[r2SCAN+rVV10 with HSE06 band edges] 3C-Ag(100) contact on cubic MgRh2O4(100) (remark: this method failed a lab check: a barrier's change between two metals on one substrate): electron barrier = 1.81 eV, hole barrier = 1.31 eV
[r2SCAN with HSE06 band edges] NbSi2 on Ga2AsP(110) (remark: this method failed a lab check: a barrier's change between two contacts on one III–V crystal; this method failed a lab check: a barrier's change between two nitrides or other such compounds on Si or Ge): electron barrier = 0.922 eV, hole barrier = 0.885 eV
[r2SCAN+rVV10 with HSE06 band edges] Fm-3m Ag(111) on P2/c MgWO4(010) (remark: this method failed a lab check: a barrier's change between two metals on one substrate): electron barrier = 0.816 eV, hole barrier = 4.00 eV
[r2SCAN+rVV10 with HSE06 band edges] orthorhombic Ni3B(011) contact on polar orthorhombic ZrO2(100) (remark: this method failed a lab check: a barrier's change between two metals on one substrate): electron barrier = 1.64 eV, hole barrier = 3.86 eV